Calculated properties

Formula & Space group & System & Method & Result \\
\hline
tetragonal Ba4GeP & P4/mmm & - & HISS & electronic density of states near the Fermi level (within about 0.2 eV) 0.544 states/eV per atom; VRH shear modulus G 13.23 GPa; E_VRH 34.31 GPa; elastic tensor component C11 45.56 GPa; elastic tensor component C12 26.15 GPa; elastic tensor component C13 13.00 GPa \\
LaNiAl3 & I4mm & - & r2SCAN meta-GGA & electronic density of states near the Fermi level (within about 0.2 eV) 0.533 states/eV per atom; directionally averaged bare plasma frequency 4.486 eV; basal-plane Drude plasma energy ħω_p 4.607 eV; c-axis unscreened plasma energy 4.231 eV; direction-averaged ρλ 13.52 10⁻¹⁶ Ω m²; product of resistivity and electron mean free path in the ab plane 13.10 10⁻¹⁶ Ω m² \\
rhombohedral LiCaRuGa3 & R3m & under biaxial strain of +1.5% in the (0001) plane & r2SCAN+SOC & electronic density of states near the Fermi level (within about 0.2 eV) 0.597 states/eV per atom; energy difference ΔE with respect to the unstrained lattice 3.488 meV/atom; mean in-plane normal stress in the tension-positive convention 2.058 GPa \\
Ti4N & Pm-3m & - & DFT-LDA & electronic density of states near the Fermi level (within about 0.2 eV) 1.011 states/eV per atom \\